DFT results

At the DFT-LDA level, a sheet of Ga2SSe (Pmn2_1, #31) (2-layer) shows a valence band maximum below the vacuum level of 5.89 eV.